Computed values

monoclinic MgPb2HgTe4 (No. 10) by DFT-PBEsol => bulk modulus 48 GPa
cubic RbCs2As (No. 225) by DFT-PBEsol => lowest optical phonon at the zone centre (negative if imaginary) 45.43 cm⁻¹, birefringence (extraordinary less ordinary index) 0.000